Simulation summary

compound & case & method & remark & result \\
\hline
vitreous Zr$_2$Al$_2$O$_7$ & reaction Al-O + H2 → Al-H + H-O of one molecule with one Al-O bond, at one 2.08 Å bond picked as typical, with the attacked Al bonded to 5 O, and the leaving O to 2 Al and 2 Zr at angles of 91°, 94° and 109° to the bond & rev-vdW-DF2 on r²SCAN+rVV10 geometries & barely checked against measurements; a learned potential made the glass; other bonds change too; probably about 0.2 eV too low, to judge by coupled cluster on molecules; the search is unsure in glasses with a metal; a higher saddle may lie on the way & ΔE‡ (relative to the separated gas molecule and glass) 2.13 eV; activation energy E$_a$ from the lowest-energy pre-reaction state at the bond 0.97 eV \\
hydroxylated α-Al$_2$O$_3$ substrate, (0001) face, bridging OH site density 15.3 nm⁻² & reaction O-AlMe(OiPr)* + O3 → O-AlMe(OCMe2-OOOH)* (oxidant's insertion; following O-H* + AlMe2(OiPr) → O-AlMe(OiPr)* + CH4; the grafted Al is bonded to one O and one OH of the surface), 1.37 nm² cell & RPBE//r²SCAN+rVV10 & not checked against measurements; a barrierless path may exist; a higher saddle may lie on the way; a lower path may exist; a spin crossing wasn't calculated; one determinant describes ozone poorly & E$_{TS}$ relative to separated reactants 0.12 eV; energy barrier of the reverse step 1.47 eV \\
α-cristobalite SiO$_2$(101) slab with 4.9 single Si–OH groups per square nanometer of surface & reaction O-InMe2* + H → O-InMe* + CH4 (ligand's removal by a hydrogen atom; following O-H* + InMe3 → O-InMe2* + CH4; the grafted In is bonded to one O and one OH of the surface), 1.63 nm² cell & HSE06-D3(BJ)//r²SCAN+rVV10 with a ωB97M-V cluster correction & not checked against measurements; a lower path may exist & TS energy relative to isolated reactants -0.16 eV; back-reaction barrier from the surface-bound products 1.76 eV; overall ΔE‡ including the desorption step (greatest rise from any state to any that follows it) 0.20 eV \\
otherwise H-covered 3C-SiC(001)-2×1 & reaction SiH2(g) + CH3* → CH2(SiH3)* (insertion in a surface bond) at a surface Si atom, a neighbouring Si bears H, 1.52 nm² cell & r²SCAN+rVV10 & not checked against measurements; a structure isn't fully relaxed & E$_{TS}$ relative to separated reactants 0.18 eV \\